First-principles data

* In$_{5}$NP$_{4}$ (I-4, #82), neutral In-site vacancy (V$_{In}$) (next to 1 N), 30-atom cell: r²SCAN maximum host-atom displacement Δr$_{max}$ 2.461 Å
* O$_{7}$V$_{3}$ (Pmmn, #59), neutral vanadium-site vacancy (v$_{V}$) (8-fold site), 40-atom cell: r2SCAN+D3(BJ) maximum host-atom displacement Δr$_{max}$ 1.607 Å